Simulation summary

iridium thermal ALD on the Ir(111) surface by alternating Ir(CH2CHCH2)3 and HCHO pulses, doses: 10 Pa for 2 s then 100 Pa for 10 s, with 5 s purges by a mean-field microkinetic model on RPBE//rev-vdW-DF2 (worse than guessing on published processes) (remark: this model missed its lab check; the precursor already loosens a ligand as it lands; the model has no sink for the precursor's carbon, so any that stays limits growth; no growth of Ir, with solid C favoured; that may be false, as this functional puts deposition too far uphill) -> net Ir growth per cycle at 200 °C 0.00 atoms/nm², net Ir growth per cycle at 400 °C 0.00 atoms/nm²